DFT results

| compound | space group | case | functional | remark | result |
|---|---|---|---|---|---|
| Al1 Hg3 Sn4 | #65 | - | r2SCAN meta-GGA | doubtful: it relaxed to a cell whose proportions differ from the given one's by over 8% | formation energy 0.20 eV per atom |
| C1 Lu4 O3 | #65 | biaxially strained by -4.5% in the (001) plane, cell otherwise fixed | r2SCAN meta-GGA | - | mean distance to the nearest neighbour 2.258 Å; shortest distance from O to its first shell of neighbours 2.262 Å; longest distance from O to its first shell of neighbours 2.343 Å |
| YbNiIn2 | Cmcm | -3% uniaxial strain along [010], other dimensions held | r2SCAN meta-GGA | - | mean distance to the nearest neighbour 2.684 Å; shortest distance from In to its first shell of neighbours 2.640 Å; longest distance from In to its first shell of neighbours 3.348 Å |
| Hg3 S2 Se1 | #115 | - | SCAN | doubtful: it includes the strain energy of another functional's geometry | formation energy -0.22 eV per atom |
| Ga2 Se1 Y2 | #166 | +1.5% equibiaxial strain in (0001) | r2SCAN meta-GGA | - | strain normal to the (0001) plane -1.094 % |
| Cu3MnSe2S2 | Cmm2 | - | DFT (PBEsol) | - | formation energy -0.33 eV per atom |
| Mn1 Pb1 Sc1 | #129 | - | PBEsol+DMFT | - | largest lasting moment of a d shell in the paramagnet 3.177 μB; largest instantaneous moment of a d shell 3.408 μB |
| Co9 Fe1 Pt2 | #156 | - | HSE03 | doubtful: the cell isn't fully relaxed | volume 12.9 Å³ per atom |